- V2Ta Laves phase in #227: PET-OMat-S (machine-learned potential) (remark: without LO-TO splitting) highest optical phonon frequency at Γ 348 cm^-1